half-Heusler HfPtGe in F-43m (+0.8% uniaxial strain along [001]) was studied in DFT (PBE) (remark: doubtful), where its conduction-band effective mass equals 1.04 m0.
trigonal V₃MoAl₂N₂ in P3m1, #156 was studied in DFT (PBEsol), where its density of states within about 0.2 eV of the Fermi energy equals 0.705 states/eV per atom.
dhcp metallic silver ((0001)-plane biaxial strain: -4.5%, cell clamped out of plane) was studied in DFT (PBEsol), where its density of states within about 0.2 eV of the Fermi energy equals 0.261 states/eV per atom, its average electron speed at the Fermi level equals 14.05 10⁵ m/s, its intraband plasma frequency ωp (isotropic average) equals 9.371 eV, its unscreened plasma energy in the basal plane equals 9.437 eV, its unscreened plasma frequency along c equals 9.238 eV and its orientation-averaged ρλ product equals 8.009 10⁻¹⁶ Ω m². In experiments on unstrained Ag (Fm-3m), the plasma energy is 9.1 eV (Drude model parameter), the plasma energy is 9.1 eV (Drude, interband term separate) and the plasma energy is 9.2 eV (Drude plasma energy).
ZrNCl in R-3m (at 6 GPa) was studied in PBE+D3(BJ), where its relative change in volume ΔV/V0 equals -8.262 %.